DFT results

| compound | symmetry | system | method | result |
|---|---|---|---|---|
| Sc5CoGa4 | P4/mmm | (110) surface, 4.5 Å film | DFT-r2SCAN | work function 3.43 eV |
| Ta<sub>4</sub>W<sub>2</sub>Mo<sub>3</sub> | No. 164 | Hf<sub>Ta</sub> (next to 7 Mo, 4 Ta and 3 W), dopant: Hf, 25% | AM05 | density of states within about 0.4 eV of the Fermi level 0.795 states/eV per atom |
| Ir<sub>7</sub>NiSn<sub>3</sub>Ge | No. 8 | - | DFT-r2SCAN | density of states within about 0.4 eV of the Fermi level 0.565 states/eV per atom; energy of mixing from Ir7NiGe4 and Ir7NiSn4 in the C2/m structure 20.51 meV/atom |
| KNbO<sub>3</sub> | No. 148 | (10-11) face, thickness t = 9.1 Å | MACE-MPA-0 (machine-learned potential) | surface energy 0.32 J/m² |
| Sr<sub>2</sub>Ag<sub>2</sub>In | No. 127 | (101) face, thickness t = 9.4 Å | DFT-PBEsol | work function 2.71 eV |
| BaZnGe<sub>3</sub> | No. 107 | - | DFT-r2SCAN | lattice constant a 4.740 Å; lattice constant c 10.04 Å |
| Pt<sub>2</sub>Pd<sub>2</sub>Ni<sub>5</sub> | No. 12 | (100) face, thickness t = 20.8 Å | DFT-HSE06 | calculated band gap 0.00 eV |
| TlMnAlF<sub>6</sub> | No. 149 | O<sub>F</sub>, 1-in-18 replacement | r2SCAN+rVV10 | net spin moment of the cell 14 μB; largest spin moment on one atom 4.415 μB |
| Sr<sub>2</sub>Ni<sub>2</sub>As<sub>2</sub>N | No. 12 | (010) face, thickness t = 9.9 Å | DFT-HSE06 | work function 3.77 eV |
| Mg<sub>2</sub>Sc<sub>2</sub>Au<sub>2</sub>AgZn | No. 115 | neutral Ag<sub>Au</sub> (site 2 of 2), periodic cell with 32 atoms | r2SCAN+D3(BJ) | density of states within about 0.4 eV of the Fermi level 0.490 states/eV per atom |
| NaH<sub>2</sub>S<sub>2</sub>O<sub>4</sub> | No. 5 | Br<sub>S</sub> (3-fold site), 1-in-8 replacement | DFT-r2SCAN | lattice constant a 14.89 Å; lattice constant b 6.531 Å; lattice constant c 5.469 Å; mean distance from the doped site to its 3 nearest neighbours 1.656 Å; change in volume per atom 6.282 % |
| TlO3Cl | R3m | (11-20) surface, 6.0 Å film | HSEsol | ionization energy 7.64 eV |